Within r2SCAN meta-GGA, B$_{i}$ in Al$_{3}$Sc (Pm-3m) (energetically preferred site, B with 4 Al and 2 Sc neighbors) is found to have a partial charge on boron from Bader analysis of -3.35 e and a V$_{Bader}$(B) of 20.7 Å^3.
Boron trapped by the tantalum vacancy in TaN (P-6m2) (B coordinated by 2 N) was studied in r2SCAN meta-GGA, where its partial charge on boron from Bader analysis equals 1.25 e and its V$_{Bader}$(B) equals 5.1 Å^3.
A B atom (bonded to 3 Cl, and to O of the surface) of intact adsorbed BCl3 on OH-terminated amorphous InGaZnO$_{4}$ (6.9 OH nm⁻²) (adsorbed at an areal density of 0.86/nm²) was studied in r²SCAN on r²SCAN+rVV10 geometries (remark: one small patch, and a learned potential made the glass; the surface is metastable, as it has a lower form; a bond of the surface opens), where its B Bader charge (ground state) equals 2.13 e, its Bader charge on core-ionised B, counting the hole's positive charge equals 1.11 e and its ΔN$_{Bader}$ of the adsorbate (core-hole state minus ground state, overestimates charge transfer) equals 0.50.
Within r2SCAN meta-GGA, B on Al's site next to a vacancy of N in wurtzite AlN (P63mc) (charge +3, atom: B with 3 N at 1.52 to 1.53 Å, part of the defect) is found to have a net Bader charge on B in the ground state of 2.16 e.
Within r2SCAN meta-GGA, an B atom dissolved interstitially in amorphous TaN (initial guess: largest voids, structure relaxed, mean across sites) (remark: a learned potential made the glass) is found to have a Q$_{B}$(B) at the TS of the lowest-E$_{a}$ hop of 0.52 e, a V$_{Bader}$(B) at the lowest-barrier saddle point of 7.6 Å^3, a local moment on the B atom at the top of the lowest migration barrier of 0.0 Bohr magnetons and a distance from B to its nearest atom at the easiest hop's saddle of 1.65 Å.
A B atom (bonded to 3 F) of gaseous boron trifluoride (BF3) (isolated molecule) was studied in r²SCAN on r²SCAN+rVV10 geometries, where its B Bader charge (ground state) equals 2.45 e and its Bader charge on core-ionised B, counting the hole's positive charge equals 2.49 e.
Within r²SCAN on r²SCAN+rVV10 geometries, a B atom (bonded to 3 O) of gaseous triethoxyborane (B(OEt)3) (single molecule in vacuum) is found to have a B Bader charge (ground state) of 2.35 e and a Bader charge on core-ionised B, counting the hole's positive charge of 2.07 e.
A B atom (bonded to 3 Cl, and to O of the surface) of intact adsorbed BCl3 on p(2×2)-O/Ir(111) (0.25 ML, fcc hollow) (adsorbed at an areal density of 0.98/nm²) was studied in r²SCAN on r²SCAN+rVV10 geometries (remark: partly dissociated, with a bond stretched by over 18%; a bond of the surface opens), where its B Bader charge (ground state) equals 2.09 e, its Bader charge on core-ionised B, counting the hole's positive charge equals 1.14 e and its ΔN$_{Bader}$ of the adsorbate (core-hole state minus ground state, overestimates charge transfer) equals 0.88.
The B$_{Mg}$-H$_{i}$ associate in MgO (charge 0, atom: B with 1 H at 1.14 Å, 3 O at 1.56 Å and 3 Mg at 2.51 Å, part of the defect) was studied in r2SCAN meta-GGA, where its net Bader charge on B in the ground state equals 2.16 e.
Interstitial B in BN (F-43m) (charge +3) was studied in r2SCAN meta-GGA, where its Bader charge on a single B atom at 0.0 Å from the defect centre equals 2.26 e, its N Bader charge (mean of 4 atoms, 1.5 Å from defect centre) equals -2.23 e, its B Bader charge (mean of 6 atoms, 2.0 Å from defect centre) equals 2.21 e and its N Bader charge (mean of 5 atoms, 3.0 Å from defect centre) equals -2.20 e.
Within r²SCAN on r²SCAN+rVV10 geometries, a B atom (bonded to 3 Cl, and to O of the surface) of intact adsorbed BCl3 on amorphous SiO2 with 4.1 OH per nm² (coverage 0.69 per nm²) (remark: one small patch, and a learned potential made the glass; the surface is metastable, as it has a lower form) is found to have a B Bader charge (ground state) of 2.13 e, a Bader charge on core-ionised B, counting the hole's positive charge of 0.90 e and a ΔN$_{Bader}$ of the adsorbate (core-hole state minus ground state, overestimates charge transfer) of 0.36.
Within r²SCAN on r²SCAN+rVV10 geometries, a B atom (in BCl2; bonded to 2 Cl, and to Si of the surface) of the adsorbed product of the step Si-H* + BCl3 → Si-BCl2* + HCl on Si(100)-(2×1) with two H atoms per dimer, one at each end (adsorbed at an areal density of 0.85/nm²) (remark: the product may have lower forms; less sure, as electrons probably drifted into a level that the hole pulls down) is found to have a Bader charge on core-ionised B, counting the hole's positive charge of -0.17 e and a ΔN$_{Bader}$ of the adsorbate (core-hole state minus ground state, overestimates charge transfer) of 0.74.
B$_{i}$ in OsAl (Pm-3m) (energetically preferred site, B with 2 Al and 4 Os neighbors) was studied in r2SCAN meta-GGA, where its partial charge on boron from Bader analysis equals -0.92 e and its V$_{Bader}$(B) equals 8.5 Å^3.
an extra B atom in amorphous Ru50Ta50 (relaxed from the largest voids, mean over sites) was studied in r2SCAN meta-GGA (remark: a learned potential made the glass), where its Bader charge of B at rest equals -0.80 e, its V$_{Bader}$(B) at the energy minimum equals 9.3 Å^3, its magnetic moment of B at rest equals 0.0 Bohr magnetons and its relaxed NN distance around B equals 2.15 Å.
Boron on a germanium site at a coherent twin boundary (CTB) on (111) in Ge (Fd-3m) (charge state -1) was studied in r²SCAN (VASP), where its boron Bader net charge at the nearest site to the fault plane equals -0.3 e, its closest boron–germanium contact at the position nearest the plane of the fault equals 2.153 Å, its off-site shift Δr(B) at the site closest to the fault equals 0.01 Å, its net atomic charge of B from Bader analysis, far from the fault equals -0.3 e, its minimum B–Ge distance far from the fault plane equals 2.155 Å and its distance of the B atom from its ideal site in the bulk-like region far from the fault equals 0.00 Å.
Within RPBE, B$_{i}$ in Co (P6$_{3}$/mmc) (FM state, most stable position, B 6-fold coordinated to Co) is found to have a partial charge on boron from Bader analysis of -0.28 e, a V$_{Bader}$(B) of 6.6 Å^3, a B magnetic moment of 0.12 Bohr magnetons and a net magnetic moment change vs. the perfect lattice of -1.8 Bohr magnetons.
Within r²SCAN (VASP), B_Si at a single Shockley stacking fault (1SSF) of type (3,1) on (0001) in SiC (P6$_{3}$mc) (4H stacking, Zhdanov indices ordered towards the Si face, total charge -1 e) is found to have a boron Bader net charge at the nearest site to the fault plane of 1.8 e, a closest boron–carbon contact at the position nearest the plane of the fault of 1.764 Å, an off-site shift Δr(B) at the site closest to the fault of 0.00 Å, a net atomic charge of B from Bader analysis, far from the fault of 1.8 e, a minimum B–C distance far from the fault plane of 1.765 Å and a distance of the B atom from its ideal site in the bulk-like region far from the fault of 0.00 Å.
an extra B atom in amorphous W2N (relaxed from the largest voids, mean over sites) was studied in r2SCAN meta-GGA (remark: a learned potential made the glass), where its Bader charge of B at rest equals 0.09 e, its V$_{Bader}$(B) at the energy minimum equals 7.8 Å^3, its magnetic moment of B at rest equals 0.0 Bohr magnetons and its relaxed NN distance around B equals 1.68 Å.
A B atom (in BCl2; bonded to 2 Cl, and to O of the surface) of the adsorbed product of the step O-H* + BCl3 → O-BCl2* + HCl on hydroxyl-terminated α-Al$_{2}$O$_{3}$(0001) at a bridging OH coverage of 15.3 nm⁻² (adsorbed at an areal density of 0.73/nm²) was studied in r²SCAN on r²SCAN+rVV10 geometries (remark: the product may have lower forms), where its B Bader charge (ground state) equals 2.16 e.
An added B atom (bonded to 3 O at 1.36 to 1.42 Å; 2.4 Å into the amorphous HfO2 from the electrode's outer plane) at interstitial B (2.4 Å into the amorphous HfO2 from the electrode's outer plane) in a stack of metal-insulator-metal stack (amorphous HfO$_{2}$, TiN(001) electrodes, O excess of 5.2 atoms/nm²) was studied in r2SCAN meta-GGA (remark: one small model of the interface; the stack has a lower, rebuilt form; includes a wider rearrangement of the stack), where its B Bader charge (ground state) equals 2.42 e and its electron gain on the core-hole atom in bands within about 1 eV of the Fermi level equals 0.15.